First-principles data

Crystal  Space group  System  Functional  Remark  Result
alpha-Al2O3  R-3c  P on O's site, charge 0, spin 1/2, about C2 symmetry, nucleus: O with 4 Al at 1.81 to 2.12 Å, 2.79 Å from the atom with the most spin, mean of 2 alike  DD-PBE0 on HSE06 geometries  -  isotropic ¹⁷O hyperfine coupling a -6.40 MHz; axial ¹⁷O hyperfine coupling b (A∥ = a + 2b) -1.88 MHz; quadrupole coupling eQVzz/h of ¹⁷O 2.26 MHz; net spin on the atom (in its Voronoi cell) 0.009 electrons
monoclinic (P21/c) Hf0.5Zr0.5O2 with Ge on 3.12% of the cation sites and uncompensated vacancies on 1.56% of the O sites  -  stress-free, one quasi-random Zr16Hf15GeO63 cell  HSE06  not checked against measurements  mean static permittivity (at fixed strain) 18.1; mean optical permittivity 4.43; lowest principal static permittivity (at fixed strain) 15.6; middle principal static permittivity (at fixed strain) 18.8; highest principal static permittivity (at fixed strain) 20.1
W (110), bare  -  reaction MoCl5 → MoCl4* + Cl* at a full inhibitor layer of trimethoxy(phenyl)silane (bound by SiPh(OMe)3 → SiC9H13O3* + ½ H2; 1.3 per nm²), less one molecule per cell,, 1.48 nm² surface unit cell  r2SCAN+rVV10  an unconfirmed saddle  Bader charge of the reacting Mo atom at the transition state 1.08 e; Bader charge of the reacting Cl atom at the transition state -0.62 e
bare Ag(100) following bromine adsorption, 6.0 × 10¹⁴ cm⁻² Br added  -  surface unit cell of 1.33 nm²  r2SCAN+rVV10  from a provisional projection  mean Br-Ag ICOHP (added Br bonded to 4 Ag) -0.76 eV; mean Br-Ag bond order ICOBI (added Br bonded to 4 Ag) 0.14
180° domain wall on the (101̄0) plane in wurtzite SiC  -  zigzag IDB*, -4% biaxial strain in the c-plane  r2SCAN+rVV10  not checked against measurements  wall energy 572.4 mJ/m²; change in polarization across the wall 420.6 μC/cm²
wurtzite OZn  -  substitutional Cu impurity at the Zn site next to a substitutional Sn impurity at the Zn site, q = +1  r²SCAN  such values missed their lab check  initial-state O 1s binding-energy shift from the perfect crystal (one atom 1.2 Å from the defect's centre) 1.07 eV; initial-state O 1s binding-energy shift from the perfect crystal (one atom 1.9 Å from the defect's centre) 0.23 eV; initial-state O 1s binding-energy shift from the perfect crystal (mean over 2 atoms 2.9 Å from the defect's centre) 1.37 eV; initial-state O 1s binding-energy shift from the perfect crystal (mean over 2 atoms 3.0 Å from the defect's centre) 0.21 eV; initial-state O 1s binding-energy shift from the perfect crystal (one atom 3.6 Å from the defect's centre) 1.25 eV; initial-state O 1s binding-energy shift from the perfect crystal (one atom 4.3 Å from the defect's centre) 0.27 eV
ReF6 adsorbed on bare Cu(111)  -  coverage 1.14 per nm², intact  r2SCAN+rVV10  this method missed its lab check  adsorption energy (negative if bound) -1.78 eV
2H-Se₂W  -  substitutional Si impurity at the Se site  HSE06  -  highest stable charge 0.00 e
clean (100) surface of silicon with p(2×2) ordering of buckled dimers  -  Al atom (bonded to H and 2 C, and to 3 Si of the surface) of intact adsorbed AlHMe2, surface coverage 0.85 nm⁻²  r2SCAN on r2SCAN+rVV10 geometries  at best metastable, as a reacted form is lower; less sure, as electrons probably drifted into a level that the hole pulls down  Bader charge of Al (with the core hole, counting its charge) 1.35 e; adsorbate's gain of Bader electrons with the core hole (which overstates the charge transfer) 1.30
polar Pca2₁ HfO₂ with cation-site Gd and anion-site F fractions of 3.12% and 1.56% respectively  -  at zero stress, one Hf₃₁GdO₆₃F SQS realization, spatially uniform switching, roles of polar and spacer layers exchanged  LDA  the same calculation in r2SCAN+rVV10 missed its lab check; another path to the same state is lower; real films switch at far lower fields  intrinsic coercive field from the path's steepest slope (forward) 21.8 MV/cm; intrinsic coercive field from the path's steepest slope (backward) 19.8 MV/cm
adsorbate-free Ge(001)-(2x1)  -  band of the Ge-Si stretch of SiH2 bonded to Ge and Si (one mode per cell) at the reacting site after the step Si2H6(g) → Si2H5* + H* (at neighbouring atoms of two dimers in one row (bare Ge and bare Ge)), 2.6 nm² supercell  PBEsol  not checked against measurements; the product may have lower forms  infrared intensity (per cell, field normal to the surface) 0.1 km/mol
hexagonal CW  P6̄m2, no. 187  Ru diffusion by exchange with a vacancy, replacing carbon, paired with a vacancy on the C sublattice, rich limits from elemental solids or vacancy formation energy falling to zero, secondary compounds ignored  RPBE on r2SCAN geometries  the same calculation in r2SCAN missed its lab check; an upper bound; diffusion in real samples may be far faster  activation energy of diffusion with equilibrium vacancies (W-rich) 4.24 eV; activation energy of diffusion with equilibrium vacancies (C-rich) 4.64 eV
low-density amorphous InGaZnO₄ (5.53 g/cm³) with one O atom replaced by F  -  O site, original bond lengths 1.91 Å (Ga) and 2.01, 2.03, 2.19 Å (Zn)  HISS  a learned potential made the glass; not checked against measurements; one site in one model  reaction energy of filling the O vacancy (negative if favourable) (from ½F2, charge 0 when empty and +1 when filled, Fermi level at the conduction band minimum) -4.97 eV; reaction energy of filling the O vacancy (negative if favourable) (from ½F2, charge +2 when empty and +1 when filled, Fermi level at the conduction band minimum) -5.18 eV
zincblende InP  -  Li interstitial  DD-RSH-CAM + a hydrogenic model with r2SCAN's band mass  a lower state may be missing; this method missed its lab check  transition level above valence band (+1/0) 1.45 eV; transition level below conduction band (+1/0) 0.00 eV
gaseous AsS  -  name: arsenic monosulfide  ωB97M-V//ωB97X-D3(BJ)  -  change in the cation's energy on relaxing from the neutral's geometry -0.10 eV; change in the anion's energy on relaxing from the neutral's geometry -0.16 eV
aqueous cleavage of the Si-As bond of Si(OH)3-AsH2 (a cluster model of arsenic-doped silicon) by HF  -  plus 3 explicit H2O, etchant conc. 1 M, proceeding associatively on a path other than the lowest found  ωB97M-V/SMD//B3LYP-D4  this method missed its lab check  Gibbs energy barrier at 25 °C (largest rise from the reactants or any minimum reached first) 61.2 kJ/mol